First-principles data

Crystal	Case	Functional	Theoretical largest energy gap near the Fermi level [eV]	Theoretical HOMO-LUMO energy gap ΔEHL [eV]
Na3As-type lithium phosphide	Si_P, 1-in-18 doping, with +2% equibiaxial strain parallel to (0001)	AM05	0.465	0.000